Task: estimate the LAK on r2SCAN geometries result for a Ga atom (with a share of the trapped electrons; neighbours O at 1.84, 1.86 and 1.87 Å; nearest metal In at 2.58 Å; 1.82 Å from the defect) at an O vacancy holding one H (charge -1; as H on metal; the missing O was bonded to 1 In and 2 Ga; nearest metals Ga at 1.8 Å, In at 2.1 Å, Ga at 2.1 Å, Ga at 3.4 Å and Ga at 3.6 Å) in amorphous InGaO_x (In/Ga = 1/5) (remark: such values missed their lab check; a learned potential made the glass; metals trap two of the electrons, and in HSE06 such forms are almost never as stable as charge +1).
Answer: ⁷¹Ga quadrupolar coupling constant C_Q 20.5 MHz and asymmetry parameter η of the electric field gradient tensor 0.65

Q: What does LAK on r2SCAN geometries give for a Ga atom (bonded to 4 O at 1.81 to 1.93 Å) in a-Ga<sub>2</sub>O<sub>3</sub> (undefected host, quenched structure no. 5) (remark: such values missed their lab check; a learned potential made the glass)?
A: The ⁷¹Ga quadrupolar coupling constant C_Q is 31.0 MHz.

Task: estimate the DFT-r2SCAN result for a Ga atom (bonded to 5 O; to 6 O without the defect; 2.38 Å from the defect) at an O vacancy (charge +2; the missing O was bonded to 3 Ga; nearest metals Ga at 2.4 Å, Ga at 2.8 Å, Ga at 2.9 Å, Ga at 3.2 Å and Ga at 3.3 Å) in amorphous indium gallium zinc oxide with an atomic ratio of In:Ga:Zn = 1:4:1 (remark: such values missed their lab check; a learned potential made the glass; includes a lasting rearrangement of the glass; the sign means little, as η is near 1).
Answer: ⁷¹Ga quadrupolar coupling constant C_Q 21.0 MHz and asymmetry parameter η of the electric field gradient tensor 0.91

Q: What does LAK on r2SCAN geometries give for a Ga atom (bonded to 4 O; 2.87 Å from the defect) at an O vacancy holding two H (charge +2; as one H on metal and a hydroxyl; the missing O was bonded to 2 Ga and 1 Zn; nearest metals Ga at 1.8 Å, Ga at 2.1 Å, Zn at 2.5 Å, Ga at 2.9 Å and Ga at 3.1 Å) in amorphous GaZnO_x (Ga/Zn = 5/1) (remark: such values missed their lab check; a learned potential made the glass)?
A: The ⁷¹Ga quadrupolar coupling constant C_Q is 12.7 MHz.